DFT results

1. AlIn3SbP3 (#25): WC (remark: doubtful: it includes the strain energy of another functional's geometry) In3AlP4–In3AlSb4 mixing energy (Pmm2 endmembers as reference) 42.51 meV/atom